Ge(110), with one F on each top Ge atom, etch step (*Ge)(*GeF)GeF2 + HCl(g) → (*Ge)GeClF2 + *GeHF (HCl breaking the Ge-Ge chain bond; once the site has reacted with 1 F2), 1.36 nm² cell by transition-state theory on r2SCAN+rVV10 (remark: this method missed its lab check on barriers) -> base-10 logarithm of the reaction rate in s⁻¹ per unoccupied site, starting from the gaseous reactant at 1 Torr and 25 °C -12.8, base-10 logarithm of the reaction rate in s⁻¹ per unoccupied site, starting from the gaseous reactant at 1 Torr and 250 °C -5.8, base-10 logarithm of the reaction rate in s⁻¹ per unoccupied site, starting from the gaseous reactant at 1 Torr and 600 °C -2.0, common logarithm of the rate coefficient in s⁻¹ for crossing the barrier from the adsorbed state at 25 °C -9.4, common logarithm of the rate coefficient in s⁻¹ for crossing the barrier from the adsorbed state at 250 °C 0.1, common logarithm of the rate coefficient in s⁻¹ for crossing the barrier from the adsorbed state at 600 °C 5.1
low-temperature quartz SiO₂(0001) with 9.7 F per nm², etch step (*O)2SiF2 + Cl2(g) → (*O)SiClF2 + *OCl (Cl2 breaking the Si-O back bond), 1.44 nm^2 surface supercell by transition-state theory on rev-vdW-DF2//r2SCAN+rVV10 (remark: r2SCAN+rVV10 missed its lab check on barriers; a lower path may exist) -> log10 of the rate per vacant site in s⁻¹ for barrier crossing from the gas phase, 1 Torr and 25 °C -38.3, log10 of the rate per vacant site in s⁻¹ for barrier crossing from the gas phase, 1 Torr and 250 °C -21.0, log10 of the rate per vacant site in s⁻¹ for barrier crossing from the gas phase, 1 Torr and 600 °C -11.7, log10 of the unimolecular rate constant in s⁻¹ at 25 °C, adsorbed state to transition state -30.8, log10 of the unimolecular rate constant in s⁻¹ at 250 °C, adsorbed state to transition state -12.8
GaAs(110) surface without adsorbates, reaction H2 → H* + H* (dissociative adsorption), periodic surface cell, 1.35 nm² by transition-state theory on rev-vdW-DF2//r2SCAN+rVV10 (remark: r2SCAN+rVV10 missed its lab check on barriers) -> log₁₀ of the rate of crossing the barrier from the gas, per free site, in s⁻¹, at p = 1 Torr and T = 100 °C -13.1, log₁₀ of the rate of crossing the barrier from the gas, per free site, in s⁻¹, at p = 1 Torr and T = 200 °C -9.6, log₁₀ of the rate of crossing the barrier from the gas, per free site, in s⁻¹, at p = 1 Torr and T = 300 °C -7.2, log₁₀ of the rate of crossing the barrier from the gas, per free site, in s⁻¹, at p = 1 Torr and T = 400 °C -5.6